DFT results

SiOCH model surface of methylated a-SiO2 (2.8 Si-CH3/nm², 1.4 OH/nm²), reaction C3H9Si* + H2O → C3H10OSi + H* at a full inhibitor layer of (dimethylamino)trimethylsilane (bound by SiMe3(NMe2) + H* → SiC3H9* + C2H7N; 0.7 per nm²), 1.45 nm² periodic slab, gas held at 10 Pa by transition-state theory on optB88-vdW//r²SCAN+rVV10 (remark: r2SCAN+rVV10 missed its lab check on layers' densities and losses; one patch of a glass that a learned potential made; the slab may have a lower form) => log10 of the net rate per site in s⁻¹, ignoring competing reactions (150 °C) -13.2, log10 of the net rate per site in s⁻¹, ignoring competing reactions (250 °C) -10.7, log10 of the net rate per site in s⁻¹, ignoring competing reactions (350 °C) -9.0, log10 of the net rate per site in s⁻¹, ignoring competing reactions (450 °C) -7.8